Computed values

α-nickel sulphide [P63/mmc] (uniaxial [1-100] strain of +1.5%) was studied in PBE, where its density of states within about 0.2 eV of the Fermi level equals 0.660 states/eV per atom, its mean Fermi velocity equals 3.294 10⁵ m/s, its energy relative to the unstrained cell equals 0.497 meV/atom and its uniaxial stress, positive in tension equals 0.931 GPa.
Within PBEsol, PdNiSi [P3m1] is found to have a lattice constant a of 3.946 Å, a lattice constant c of 5.616 Å, a density of 8.472 g/cm³, a mean distance to the nearest neighbour of 2.348 Å, a shortest distance from Ni to its first shell of neighbours of 2.225 Å and a longest distance from Ni to its first shell of neighbours of 2.965 Å.